{"formula": "C6H18Cr2N12", "sg": "R-3", "case": "-0.8% axial strain in the [1-100] direction", "xc": "HSE06", "mean electron effective mass [m_e]": 3.09}
{"formula": "ordered In0.4Al0.6As0.2Sb0.8", "sg": "Cm", "xc": "rSCAN", "mean electron effective mass [m_e]": 0.08}